Simulation summary

Within r2SCAN with a full core hole, an O atom (neighbours In at 2.10 Å (which has 5 O), In at 2.12 Å (5 O), In at 2.13 Å (5 O); 2.85 Å from the defect) at an O vacancy (charge +2; the missing O was bonded to 1 In, 1 Ga and 1 Zn; nearest metals Zn at 2.3 Å, In at 2.6 Å, Ga at 2.7 Å, Zn at 3.2 Å and In at 3.4 Å) in InGaZnO4 with an amorphous structure (spectral broadening 1 eV, measured ZnO peak used as the energy calibration standard) (remark: such values missed their lab check; a learned potential made the glass) is found to have an O K-edge absorption threshold (taken at a cross-section of 0.25 Mb) of 531.25 eV, a center of mass of the O K-edge XAS spectrum between 528 and 548 eV of 538.36 eV, an O K-edge XAS peak position (1st of 4 peaks) of 532.7 eV, an O K-edge XAS peak position (peak 2 of 4) of 537.0 eV, an energy of the 3rd of 4 peaks in the O K-edge XAS spectrum of 539.8 eV and an energy of the 4th of 4 peaks in the oxygen K-edge X-ray absorption spectrum of 543.0 eV.